DFT results

When CoCp(CO)2 adsorbed on Si(100)-(2×1), with one NH2 and one H on each dimer, and every NH2 on the same side of the row (molecular adsorbate, areal density 0.85 nm⁻²) is calculated with r²SCAN+rVV10, the shortest nonbonded distance from adsorbate Co to surface H is 2.93 Å, the largest change in Co-C bond length on adsorption is 0.047 Å and the largest change in C-C bond length on adsorption is -0.035 Å.

When CoCp2 adsorbed on Si0.5Ge0.5(100)-(2×1), with one H on each dimer atom (molecular adsorbate, areal density 0.82 nm⁻²) is calculated with r²SCAN+rVV10 (remark: the gap nearly closes, so it's sensitive to the cell and method; one random arrangement of the alloy), the shortest nonbonded distance from adsorbate Co to surface H is 3.29 Å, the largest change in Co-C bond length on adsorption is 0.061 Å and the largest change in C-C bond length on adsorption is -0.032 Å.

When Co(CO)3(NO) adsorbed on α-cristobalite SiO2(101) with 2.4 –OSi(CH3)3 and 2.4 –OH per nm² (molecular adsorbate, areal density 0.61 nm⁻²) is calculated with r²SCAN+rVV10 (remark: one of several forms of this termination), the shortest nonbonded distance from adsorbate Co to surface H is 3.06 Å.

We ran r²SCAN+rVV10 on CoCp2 adsorbed on Ge(100)-(2×1), with one H on each dimer atom (molecular adsorbate, areal density 0.78 nm⁻²) (remark: the gap nearly closes, so it's sensitive to the cell and method) and found that its shortest nonbonded distance from adsorbate Co to surface H is 3.29 Å, its largest change in Co-C bond length on adsorption is -0.050 Å and its largest change in C-C bond length on adsorption is -0.027 Å.